First-principles data

1. oxygen vacancy occupied by one hydrogen atom in low-density amorphous InGaZnO4 (ρ = 4.75 g/cm³), total charge -1, r(H–Ga) = 1.58 Å, r(H–Zn) = 1.96 Å, r(H···O) = 2.79 Å to the nearest O: r2SCAN (remark: a learned potential made the glass; this method's wavenumbers just missed their lab check) highest-frequency H vibrational mode (harmonic) 1805 cm^-1, net Bader charge of H -0.41 e
2. the reaction N2H4* → NH2NH* + H* on Mo(110) precovered with 10.7 O per nm², 1.12 nm² cell: r2SCAN+rVV10//rev-vdW-DF2 (remark: not checked against measurements; the layer rearranges into a lower form than its reference; the layer has a lower arrangement that the search missed) ΔE of reaction with adsorbates at infinite separation -0.83 eV
3. amorphous Ga-Zn oxide (Ga:Zn = 2:1), Zn atom (bonded to 4 O; 3.86 Å from the defect) at interstitial H (charge -1; as H on metal; nearest metals Ga at 1.6 Å, Ga at 2.1 Å, Ga at 2.9 Å, Zn at 3.1 Å and Zn at 3.2 Å): r2SCAN (remark: such values missed their lab check; a learned potential made the glass; usually not the lowest form at this charge; includes a lasting rearrangement of the glass) ⁶⁷Zn quadrupolar coupling constant C_Q -31.0 MHz, asymmetry parameter of the nuclear quadrupole interaction 0.54
4. hydroxylated α-Al2O3(0001), with 15.3 bridging OH per nm², reaction O-H* + SiH2(NHtBu)2 → O-SiH2(NHtBu)* + tBuNH2 (first ligand exchange), 1.37 nm² cell: r2SCAN+rVV10 new Si-O bond length in the product 1.62 Å